CrScFeYN4 in Imma was studied in DFT-r2SCAN, where its volume equals 11 Å3/atom.

SnNiTe3 in P6_3/mmc was studied in r2SCAN+rVV10, where its volume equals 28 Å3/atom.